Task: estimate the r2SCAN result for a neutral Pd-site vacancy (site 5 of 5) in tetragonal ScPd14Ag [No. 123] (supercell of 32 atoms).
Answer: density of electronic states g(E) within roughly 0.4 eV on either side of the Fermi level 1.135 states/eV per atom

Q: What does HSE06 give for the tetragonal ordered HgS0.5Se0.5 (110) surface [No. 122] (slab thickness = 10.6 Å)?
A: The calculated bandgap energy is 1.13 eV.

Task: estimate the PBEsol result for a C-on-P substitution in monoclinic Sr4PSe2 [No. 11] (site fraction 1/4).
Answer: density of electronic states g(E) within roughly 0.4 eV on either side of the Fermi level 0.419 states/eV per atom

Task: estimate the r2SCAN result for the (11-20) surface of Co3PtNi2 [P3m1] (6.4 Å film).
Answer: density of electronic states g(E) within roughly 0.2 eV on either side of the Fermi level 0.878 states/eV per atom, degree of spin polarisation around EF -64.54 % and maximum spin magnetic moment on a single atom 2.162 μB

Task: estimate the r2SCAN result for an Au-on-Ti substitution in anti-CdI2-type Ti2O (x_Au = 12.5%).
Answer: lattice constant a 2.978 angstrom, lattice parameter c 4.929 angstrom, average bond length at the dopant site (3 nearest neighbors) 2.582 angstrom and ΔV_atom/V_atom 4.324 %

Q: What does EAM (force field) give for tetragonal ordered Zr0.5Ti0.5Fe [No. 123]?
A: The volume is 14.8 Å³ per atom.

Q: What does HSE06 give for monoclinic CaCdC4N4S4 [No. 5]?
A: The calculated bandgap energy is 3.89 eV.

Q: What does LDA give for hexagonal ZrCuGa [No. 187] (remark: doubtful: it includes the strain energy of another functional's geometry)?
A: The ΔEf is -0.47 eV per atom.

Task: estimate the r2SCAN result for Co3Cu2Al8 [Cmmm].
Answer: volume 14.1 Å³ per atom

Q: What does SG4 give for orthorhombic ScRhAs [No. 62]?
A: The calculated bandgap energy is 0.00 eV.

Task: estimate the PET-OMat-S (machine-learned potential) result for the (100) surface of ZrMnPt2 [I-4m2] (5.9 Å film).
Answer: specific surface energy 1.94 J/m^2

Task: estimate the r2SCAN+D3(BJ) result for monoclinic BS2 [No. 14].
Answer: ΔEf -0.53 eV per atom